Computed values

pyrite-type magnesium peroxide, As on the Mg site, 1 in every 16 substituted
functional: LDA
remark: doubtful: it includes the strain energy of another functional's geometry
substitution energy E_sub: 6.44 eV

NaAgTl2F6 [R3, rhombohedral], Br on the F site (2-fold site), 1 in every 18 substituted
functional: r²SCAN
substitution energy E_sub: 1.70 eV